DFT results

[LAK] Br1 Cl3 K4 (space group Pmmm, orthorhombic), +2.4% (010) biaxial strain: orientationally averaged effective hole mass (harmonic average) = 1.066 m_e
[PBEsol] Cd1 O4 Sn3, 2D form: orientationally averaged effective hole mass (harmonic average) = 3.804 m_e
[PBEsol] Li1 Na3 S4 Zn2 (space group Imm2, orthorhombic), uniaxially strained by +2.4% along [100] (remark: doubtful): orientationally averaged effective hole mass (harmonic average) = 0.559 m_e
[PBE] Mo3 S8 W1, 2D form, uniaxial Δa/a_0 = +3%, with a the shortest lattice vector: orientationally averaged effective hole mass (harmonic average) = 2.174 m_e
[AM05] Cd1 Mg3 O4 (space group Pm-3m, cubic), -1.5% (111) biaxial strain (remark: doubtful): orientationally averaged effective hole mass (harmonic average) = 0.714 m_e
[PBE] Cd2 O8 S1 Se1 (space group Pm, monoclinic), +2% (001) biaxial strain (remark: doubtful): orientationally averaged effective hole mass (harmonic average) = 2.132 m_e
[PBE+D3(BJ)] S4 Se1 Zn5 (space group R3m, rhombohedral), uniaxially strained by -2.25% along [11-20]: orientationally averaged effective hole mass (harmonic average) = 0.410 m_e
[r2SCAN] CaPbHfTiO6 (space group Pm), at 6 GPa (remark: doubtful: the cells may differ in a second way, such as a distortion that only some of them made, so their differences needn't come from the stated change): orientationally averaged effective hole mass (harmonic average) = 0.933 m_e
[PBEsol] Cd1 S2 Zn1 (space group Pm, monoclinic), +1.5% (001) biaxial strain: orientationally averaged effective hole mass (harmonic average) = 0.345 m_e, ΔE vs. the undeformed cell = 3.261 meV per atom, average in-plane stress (tensile positive) = 1.743 GPa
[r2SCAN] Al2 Bi1 La1 O6 (space group R32, rhombohedral): orientationally averaged effective hole mass (harmonic average) = 1.803 m_e
[PBE] ZrCoBi (space group F-43m): orientationally averaged effective hole mass (harmonic average) = 1.213 m_e
[r2SCAN] B1 Mg2 O6 V1 (space group R3, rhombohedral): orientationally averaged effective hole mass (harmonic average) = 2.622 m_e
[PBE+D3(BJ)] S1 Se1 W1 (space group P-6m2, hexagonal), -3% (0001) biaxial strain: orientationally averaged effective hole mass (harmonic average) = 0.662 m_e, ΔE vs. the undeformed cell = 29.63 meV per atom, average in-plane stress (tensile positive) = -8.970 GPa
[r2SCAN+SOC] Pb3SnTi2O9 (space group Cm), +0.5% uniaxial strain along [010]: orientationally averaged effective hole mass (harmonic average) = 0.681 m_e, ΔE vs. the undeformed cell = 0.226 meV per atom, stress along the uniaxial loading direction (positive for tension) = 1.052 GPa
[PBE+D3] CaCd2P2 (space group P-3m1), +2% biaxial strain in the (0001) plane, other dimensions held: orientationally averaged effective hole mass (harmonic average) = 0.381 m_e
[PBEsol] Lu1 O8 Sc1 Ta2 (space group P2, monoclinic), -1.5% (001) biaxial strain (remark: doubtful): orientationally averaged effective hole mass (harmonic average) = 2.634 m_e
[LAK] Hf2 O8 Ti1 Zr1 (space group Cmmm, orthorhombic): orientationally averaged effective hole mass (harmonic average) = 2.073 m_e
[PBE] alpha-AlH3, uniaxially strained by -1% along [0001] (remark: doubtful): orientationally averaged effective hole mass (harmonic average) = 1.888 m_e
[GLLB-SC] I1 In1, 2D form, +1% in-plane uniaxial strain perpendicular to the shortest lattice vector, other dimensions fixed (remark: doubtful): orientationally averaged effective hole mass (harmonic average) = 0.435 m_e
[r2SCAN] Sc4AlGaN6 (space group C2/m): orientationally averaged effective hole mass (harmonic average) = 0.550 m_e
[PBEsol] macedonite (PbTiO3), uniaxially strained by -0.8% along [110]: orientationally averaged effective hole mass (harmonic average) = 0.470 m_e, ΔE vs. the undeformed cell = 0.253 meV per atom, stress along the uniaxial loading direction (positive for tension) = -1.130 GPa
[r2SCAN] CdZnIn4O8 (space group F-43m), +1.5% uniaxial strain along [001], other dimensions held (remark: doubtful): orientationally averaged effective hole mass (harmonic average) = 2.664 m_e
[PBE+D3(BJ)] Ga2AlAs3 (space group P-4m2), +3% biaxial strain in the (110) plane: orientationally averaged effective hole mass (harmonic average) = 0.079 m_e
[PBEsol] Fe2 Si3 (space group P-4c2, tetragonal), uniaxial ε_[100] = +1.5%, ε_⊥ = 0 (remark: doubtful: the gap is so narrow that the bands may be inverted): orientationally averaged effective hole mass (harmonic average) = 0.587 m_e